First-principles data

r2SCAN predicts that 121Sb Mössbauer spectroscopy of RbSbClF3 in P-1, triclinic has an isomer shift (IS) at the Sb site relative to InSb of -5.91 mm/s, a Sb Mössbauer quadrupole coupling constant e²qQ of 13.96 mm/s, an electric field gradient V_zz at Sb of -31.8 ×10²¹ V/m² and an asymmetry parameter η of the Sb EFG tensor of 0.25.
r2SCAN gives BaAgF4 in C2/c an elastic modulus c46 of 0.3 GPa.
r2SCAN gives CrPd14In in P4/mmm a 5p orbital population per In atom (occupied states) of 2.0 and an In 5p-band center vs. E_F (occupied states) of -3.81 eV.
r2SCAN gives Sc3Cu4Ge2Si2 in Immm, orthorhombic an absolute value of eQV_zz/h at the germanium nucleus of 35.9 MHz, a highest NQR transition frequency for Ge of 5.91 MHz, an electric field gradient V_zz at Si of 2.48 ×10²¹ V/m² and an asymmetry parameter η of the Si EFG tensor of 0.37.